When oxygen on a lattice site next to oxygen on a lattice site in C (Fd-3m) (charge +2) is calculated with DFT-r2SCAN (remark: such values missed their lab check), the initial-state E_B(defective) − E_B(pristine) for C 1s, averaged over 6 atoms 2.0 Å from the defect center is 3.43 eV, the initial-state E_B(defective) − E_B(pristine) for C 1s, averaged over 4 atoms 2.6 Å from the defect center is 1.81 eV and the initial-state E_B(defective) − E_B(pristine) for C 1s, averaged over 6 atoms 3.2 Å from the defect center is 1.41 eV.

When F on C's site next to a vacancy of C in 4H-SiC (P63mc) (4H polytype, charge +3, on the C site with 4 Si at 1.89 Å and the C site with 4 Si at 1.88 to 1.90 Å) is calculated with DFT-r2SCAN (remark: such values missed their lab check), the initial-state E_B(defective) − E_B(pristine) for C 1s, averaged over 2 atoms 2.6 Å from the defect center is 1.48 eV, the initial-state shift in C 1s core-electron binding energy (ΔCEBE) from its perfect-crystal value, for a single atom 2.7 Å from the defect center is 1.38 eV, the initial-state shift in C 1s core-electron binding energy (ΔCEBE) from its perfect-crystal value, for a single atom 2.8 Å from the defect center is 1.39 eV, the initial-state shift in C 1s core-electron binding energy (ΔCEBE) from its perfect-crystal value, for a single atom 3.4 Å from the defect center is 1.44 eV, the initial-state shift in C 1s core-electron binding energy (ΔCEBE) from its perfect-crystal value, for a single atom 3.8 Å from the defect center is 1.15 eV and the carbon 1s initial-state core-level shift (CLS) in binding energy with respect to the pristine crystal, for the one atom with the lower value among 2 inequivalent types 4.4 Å from the center of the defect is 1.25 eV.